Compound & Space group & Method & Reflectance at 450 nm [%] & Reflectance at 550 nm [%] & Reflectance at 633 nm [%] & Reflectance at 650 nm [%] \\
\hline
Pd3PtGe4 & Pm & r²SCAN & 53 & 55 & 53 & 53 \\